Calculations on Hf_Zn in zinc telluride (ZnTe) with DD-RSH-CAM yield a minimum Hf–Te interatomic distance in charge state +2 of 2.71 angstrom, a Hf displacement from the ideal lattice site, charge state +2 of 0.10 angstrom, a minimum Hf–Te interatomic distance in charge state +1 of 2.76 angstrom, a Hf displacement from the ideal lattice site, charge state +1 of 0.06 angstrom, a minimum Hf–Te interatomic distance in charge state 0 of 2.76 angstrom and a Hf displacement from the ideal lattice site, charge state 0 of 0.00 angstrom.
With DD-RSH-CAM, we obtain for Hf on As's site in α-As2Te3 in C2/m (on the 4i site with 6 Te neighbours at a mean 2.87 Å) a minimum Hf–Te interatomic distance in charge state +1 of 2.83 angstrom and a Hf displacement from the ideal lattice site, charge state +1 of 0.21 angstrom.
With r2SCAN+rVV10, we obtain for Hf_Bi in BiSbTe₃ in P2/m (ordered alloy) a minimum Hf–Te interatomic distance in charge state +1 of 2.91 angstrom and a Hf displacement from the ideal lattice site, charge state +1 of 0.22 angstrom.